At the r2SCAN+rVV10 level, RbLuTe4 in P4/nbm shows a mean Bader basin volume V_Bader of Rb of 29.8 Å3, a mean Bader basin volume V_Bader of Lu of 15.8 Å3 and a mean Bader basin volume V_Bader of Te of 39.9 Å3.

At the r2SCAN level, Ba8Au2InN in Cmmm shows a mean Bader basin volume V_Bader of Ba of 43.5 Å3, a mean Bader basin volume V_Bader of Au of 52.1 Å3, a mean Bader basin volume V_Bader of In of 77.9 Å3 and a mean Bader basin volume V_Bader of N of 22.1 Å3.

At the r2SCAN+rVV10 level, Al(SeH)Se in Pma2 shows a mean Bader basin volume V_Bader of Al of 6.3 Å3, a mean Bader basin volume V_Bader of H of 6.2 Å3 and a mean Bader basin volume V_Bader of Se of 36.9 Å3.

At the r2SCAN level, MgV2O6 in C2/c shows a mean Bader basin volume V_Bader of Mg of 4.8 Å3, a mean Bader basin volume V_Bader of V of 7.4 Å3 and a mean Bader basin volume V_Bader of O of 16.6 Å3.